wz-GaN:Zn,Sn with 25% Zn and 25% Sn as percentages of all cation sites, zero stress, single Ga₂₄Zn₁₂Sn₁₂N₄₈ SQS, lowest-energy unconstrained switching path found, 48 f.u. reversed
functional: DFT (PBEsol)
remark: not checked against measurements
switching barrier: 98.6 meV per formula unit

C on O's site with added H near the interface of amorphous Al2O3 on amorphous InGaZnO4, 1.2 Å into the amorphous InGaZnO4 from interface 1
functional: TASK
remark: one site in one model; a metastable level in HSE06; the glass itself may hold the carrier; the passivant doesn't stay bonded at the defect; includes a wider rearrangement of the stack; the same calculation in HSE06 missed its lab check
transition level above valence band of amorphous InGaZnO4 (+3/+2): 2.02 eV
transition level above valence band of amorphous InGaZnO4 (+2/+1): 1.67 eV

interstitial H near the interfaces of the Si(001)/SiO₂/HfO₂ stack, in amorphous SiO₂, 1.4 Å from interface 1 (SiO₂ on the top Si(001) surface), bonded to 2 Si for q = +1 and 1 Si for q = -1
functional: HSE06 hybrid DFT
remark: one site in one model; its rebonding leaves an atom further out short of a bond; this method missed its lab check
transition level above valence band of Si (0/-1): 0.84 eV
transition level below conduction band of Si (0/-1): 0.29 eV
transition level above valence band of amorphous SiO2 (0/-1): 4.69 eV
transition level below conduction band of amorphous SiO2 (0/-1): 2.78 eV
transition level above valence band of amorphous HfO2 (0/-1): 4.04 eV
transition level below conduction band of amorphous HfO2 (0/-1): 1.52 eV

pristine Ge(100) in the p(2×2) asymmetric-dimer structure, band of the C-C stretch of CH3 bonded to C (mixed with the N-C stretch of CH2 bonded to C and N; the 3rd highest in wavenumber of 3 such; one mode per cell) at the reacting site after the step Hf(NEtMe)4 → Hf(NEtMe)3* + NEtMe*, cell area 1.3 nm²
functional: DFT (PBEsol)
remark: another conformer than in r2SCAN+rVV10; the product may have lower forms
harmonic wavenumber: 869 cm-1

beta-Ga₂O₃, sulfur substituting for oxygen complexed with a gallium-site vacancy (SO–VGa), on a 4-coordinated Ga (⟨Ga–O⟩ = 1.84 Å) and a 4-coordinated O (⟨O–Ga⟩ = 2.01 Å), M = 1 μB (q = +2) and 0 μB (q = +1), metastable structure at q = +2, +1
functional: HISS + one-dimensional multiphonon theory with HSE06 coupling
remark: it has rearranged away from the named sites; one charge is never the lowest (negative U); the same atoms are lower as another defect; the host also self-traps holes; the repulsion is overstated; such values missed their lab check badly, and real capture can be far faster
direct multiphonon capture cross-section at 300 K (hole capture at charge +1): 4.6e-23 cm²

OH-terminated anatase TiO₂(001) with 4.7 terminal OH groups per nm², reaction O-Ti(C5Me5)(OMe)2* + H2O → O-Ti(C5Me5)(OH)(OMe)* + MeOH (co-reactant's ligand exchange; following O-H* + Ti(C5Me5)(OMe)3 → O-Ti(C5Me5)(OMe)2* + MeOH; the grafted Ti is bonded to one O of the surface), 1.28 nm² surface cell
functional: r²SCAN+rVV10
H-O distance at the transition state (a bond that the reaction forms): 0.99 Å
Ti-O distance at the transition state (a bond that the reaction forms): 2.83 Å
O-H distance at the transition state (a bond that the reaction breaks): 1.77 Å
Ti-O distance at the transition state (a bond that the reaction breaks): 2.09 Å
lower bound on the transition state's imaginary frequency: 59 cm-1

Ru thermal ALD on the Ru(101̄5) surface with sequential Ru(cymene)(chd), O₃ and H₂ pulses, doses: 10 Pa for 2 s then 100 Pa for 10 s then 100 Pa for 10 s, with 5 s purges, chd: 1,3-cyclohexadiene, cymene: p-cymene
functional: a mean-field microkinetic model on optB88-vdW//rev-vdW-DF2 (worse than guessing on published processes)
remark: this model missed its lab check; every site acts as a step edge in the model; the precursor already loosens a ligand as it lands; the model has no sink for the precursor's carbon, so any that stays limits growth; the window has gaps; near this end, growth that counts as self-limited may still rise with the dose; near this end, a gap in growth may be false, as a full layer can jam in the model
lowest temperature of the ALD window (scanned from 50 to 400 °C): 150 °C

heavily doped BP (F-43m) with 1.56% substitution of B by Cd ([Cd] = 6.7×10²⁰ cm⁻³), neutral dopants in a periodic supercell, lattice constants fixed at the undoped r2SCAN values, -43m site symmetry
functional: r2SCAN meta-GGA
remark: not checked against measurements
mean nearest-neighbor distance of Cd: 2.300 Å
displacement of Cd from the lattice site: 0.00 Å
mean nearest-neighbor distance of the replaced atom in the undoped host: 1.964 Å